DFT results

Cs3TlMo2O8 in P-3m1 | DFT (r2SCAN) | theoretical band-gap energy: 4.31 eV
SrMgSn3 in I-4m2 | DFT (r2SCAN) | Sr 4d PDOS at EF (states/eV/Sr atom): 0.35 | Sn 5s PDOS at EF (states/eV/Sn atom): 0.12 | Sn 5p PDOS at EF (states/eV/Sn atom): 0.38
rhombohedral Na2LiSnBr6 in R3, no. 146 | r2SCAN+rVV10 | electron effective mass in the ab plane: 4.0 m_e
orthorhombic TiFe5 in Cmmm, no. 65 | DFT (r2SCAN) | worst-axis resistivity scaling figure of merit ρ0 × λ: 13.5 ×10⁻¹⁶ Ω m² | spin polarization of the current: 1 %
tetragonal RhPd2Al3 in P4/mmm, no. 123 | DFT (r2SCAN) | Rh 4d PDOS at EF (states/eV/Rh atom): 0.37 | Pd 4d PDOS at EF (states/eV/Pd atom): 0.20 | Al 3p PDOS at EF (states/eV/Al atom): 0.25
CuC2S2O6F6 in P-1 | r2SCAN+rVV10 | hole DOS effective mass: 8.6 m_e | effective DOS Nv (T = 300 K): 6.3e+20 cm^-3 | splitting between the top valence band and the next same-spin band: 0.54 eV
cubic Y12Co6Bi in Im-3, no. 204 | DFT (r2SCAN) | Co–Co nearest-neighbor distance: 2.16 Å | distance between the nearest yttrium and cobalt atoms: 2.69 Å | distance between the nearest yttrium and bismuth atoms: 3.53 Å
K2Hg2(SO3)Cl4 in P21/m | DFT (r2SCAN) | distance between the nearest oxygen and sulfur atoms: 1.46 Å | distance between the nearest mercury and chlorine atoms: 2.35 Å | distance between the nearest mercury and sulfur atoms: 2.39 Å | distance between the nearest potassium and oxygen atoms: 2.57 Å